Calculated properties

SbTeCl [P3m1], sheet, 2 layers / PBEsol+D3(BJ) (remark: doubtful) / ionization energy: 6.5 eV